the gas-phase dissociative electron attachment e⁻ + Mo(CO)5(CNMe) → Mo(CO)5⁻ + CNMe, CNMe: methyl isocyanide / PBE0-D3(BJ)//ωB97X-D3(BJ) (remark: not checked against measurements) / thermochemical threshold energy at 0 K: -0.07 eV
loss of H⁻ from SiH(SH) on gas-phase electron attachment to leave neutral Si(SH) / B2GP-PLYP-D3(BJ)//ωB97X-D3(BJ) (remark: not checked against measurements) / thermochemical threshold energy at 0 K: 2.59 eV
the gas-phase dissociative ionization e⁻ + CuF(OH) → CuF + OH⁺ + 2 e⁻ / r2SCAN-D4//ωB97X-D3(BJ) (remark: not checked against measurements; the double hybrid and the other functionals disagree) / thermochemical threshold energy at 0 K: 16.31 eV
the gas-phase dissociative electron attachment e⁻ + TaOI → TaI⁻ + O / r2SCAN-D4//ωB97X-D3(BJ) (remark: not checked against measurements; a ground state's spin is unsure) / thermochemical threshold energy at 0 K: 6.92 eV
gas-phase electron–RuI(CO)₄ collision process yielding the Ru(CO)₄⁺ fragment ion, a neutral I atom and 2 free electrons / ωB97M-V//ωB97X-D3(BJ) (remark: not checked against measurements; far from the other functionals) / thermochemical threshold energy at 0 K: 9.08 eV
polar dissociation of an isolated SiFClBr molecule to SiFCl⁺ and Br⁻ by electron impact / ωB97M-V//ωB97X-D3(BJ) (remark: not checked against measurements) / thermochemical threshold energy at 0 K: 8.72 eV
gas-phase electron–SnH₃(SiH₃) collision process yielding the SnH₂(SiH₃)⁺ fragment ion, a neutral H atom and 2 free electrons / ωB97M-V//ωB97X-D3(BJ) (remark: not checked against measurements) / thermochemical threshold energy at 0 K: 10.27 eV
gas-phase dissociative electron attachment e⁻ + AlCl2(OSiMe3) → AlCl(OSiMe3) + Cl⁻ / PBE0-D3(BJ)//ωB97X-D3(BJ) (remark: not checked against measurements) / thermochemical threshold energy at 0 K: 1.38 eV
electron-induced loss of a singly charged fluorine cation from gas-phase C₃F₃ leaving neutral CFCCF and 2 free electrons, parent molecule: trifluoropropargyl radical / r2SCAN-D4//ωB97X-D3(BJ) (remark: not checked against measurements; a ground state's spin is unsure) / thermochemical threshold energy at 0 K: 22.60 eV
the gas-phase dissociative electron attachment e⁻ + cyclopentanone → C5H7O⁻ (SMILES O=C1[CH]CCC1) + H / CCSD(T)//ωB97X-D3(BJ) (remark: not checked against measurements) / thermochemical threshold energy at 0 K: 2.30 eV
gas-phase dissociative ionization e⁻ + GeH2(OMe) → GeH(OMe) + H⁺ + 2 e⁻ / r2SCAN-D4//ωB97X-D3(BJ) (remark: not checked against measurements) / thermochemical threshold energy at 0 K: 15.50 eV
gas-phase ion-pair formation e⁻ + Mo(NtBu)2Br2 → Mo(NtBu)Br2⁻ + NtBu⁺ (rearranged) + e⁻ / PBE0-D3(BJ)//ωB97X-D3(BJ) (remark: not checked against measurements; the double hybrid and the other functionals disagree; a ground state's spin is unsure) / thermochemical threshold energy at 0 K: 8.64 eV
gas-phase dissociative electron attachment e⁻ + AsH2(SMe) → AsH(SMe)⁻ + H / PBE0-D3(BJ)//ωB97X-D3(BJ) (remark: not checked against measurements) / thermochemical threshold energy at 0 K: 1.46 eV
polar dissociation of an isolated RuO₂(OH)₂ molecule to RuO(OH)₂⁺ and O⁻ by electron impact / ωB97M-V//ωB97X-D3(BJ) (remark: not checked against measurements; unsure, as CCSD(T) disagrees) / thermochemical threshold energy at 0 K: 11.64 eV
gas-phase dissociative ionization e⁻ + AlH2(iBu) → AlH2⁺ + iBu + 2 e⁻ / PBE0-D3(BJ)//ωB97X-D3(BJ) (remark: not checked against measurements) / thermochemical threshold energy at 0 K: 10.37 eV
loss of F⁻ from C₂F₅Cl on gas-phase electron attachment to leave neutral CF₃CFCl, parent molecule: chloropentafluoroethane / PBE0-D3(BJ)//ωB97X-D3(BJ) (remark: not checked against measurements) / thermochemical threshold energy at 0 K: 1.56 eV
gas-phase ion-pair formation e⁻ + MoCpMe → MoMe⁺ + Cp⁻ + e⁻ / PBE0-D3(BJ)//ωB97X-D3(BJ) (remark: not checked against measurements) / thermochemical threshold energy at 0 K: 8.76 eV
gas-phase CO₂⁺ production via e⁻ + OAc → CO₂⁺ + CH₃ + 2e⁻, parent molecule: the neutral radical of the acetato ligand / PBE0-D3(BJ)//ωB97X-D3(BJ) (remark: not checked against measurements) / thermochemical threshold energy at 0 K: 13.19 eV
electron-induced loss of a singly charged oxygen cation from gas-phase WO₂Br₂ leaving neutral WOBr₂ and 2 free electrons / ωB97M-V//ωB97X-D3(BJ) (remark: not checked against measurements; a ground state's spin is unsure) / thermochemical threshold energy at 0 K: 20.59 eV
gas-phase dissociative electron attachment e⁻ + Al(EtCp)Me → AlMe + EtCp⁻ / ωB97M-V//ωB97X-D3(BJ) (remark: not checked against measurements) / thermochemical threshold energy at 0 K: 0.19 eV
the gas-phase dissociative electron attachment e⁻ + AsO2I → AsO2⁻ + I / PBE0-D3(BJ)//ωB97X-D3(BJ) (remark: not checked against measurements) / thermochemical threshold energy at 0 K: -1.79 eV
the gas-phase ion-pair formation e⁻ + SbH2(iPr) → SbH2⁻ + iPr⁺ + e⁻ / ωB97M-V//ωB97X-D3(BJ) (remark: not checked against measurements) / thermochemical threshold energy at 0 K: 8.02 eV
the gas-phase dissociative electron attachment e⁻ + Fe(CO) → Fe⁻ + CO / r2SCAN-D4//ωB97X-D3(BJ) (remark: not checked against measurements; a ground state's spin is unsure; the neutral has a lower form) / thermochemical threshold energy at 0 K: 0.70 eV
the gas-phase dissociative ionization e⁻ + SnH2(NMe3) → SnH(NMe3)⁺ + H + 2 e⁻ / B2GP-PLYP-D3(BJ)//ωB97X-D3(BJ) (remark: not checked against measurements) / thermochemical threshold energy at 0 K: 8.45 eV